Calculated properties

The F-Cl pair (F_O–Cl_O) in α-Al2O3 (R-3c) (charge +1, spin 1/2, about C1 symmetry, nucleus: F with 2 Al at 1.77 to 1.81 Å, part of the defect, 2.51 Å from the atom with the most spin) was studied in PBEsol on HSE06 geometries (remark: this charge is never the stable one; in a test radical the isotropic part was over 25% off the all-electron value), where its ¹⁹F isotropic hyperfine interaction A_iso equals 1485 MHz and its ¹⁹F dipolar hyperfine coupling T (A∥ = A_iso + 2T) equals 102 MHz.